| Compound | Case | Theory | Shortest bond from adsorbate Ti to surface Ir [Å] |
|---|---|---|---|
| Ti(OMe)4 adsorbed on bare Ir(111) | adsorbed as the whole molecule, 0.98 per square nanometre | vdW-DF2 | 2.52 |